At the HSE06 (partly with r2SCAN force constants) + T-matrix and Boltzmann transport level, Mg on C's site in 4H-SiC (P63mc) (4H polytype, quasi-cubic (k) C site, charge +2, 2 unpaired electrons, Mg relaxed off the site, no free-carrier scattering, 1e20 defects/cm³) (remark: the same calculation in r2SCAN missed its lab check on dopants that give free carriers; the defect's scattering is probably a little low; leaves out scattering by the defect's spin or reorientation; may not be converged in the phonon mesh; from a small supercell, whose images affect the defect strongly) shows a phonon thermal conductivity normal to the c-axis at 300 K of 166 W m-1 K-1 and a κ_ph(300 K) along c of 160 W m-1 K-1.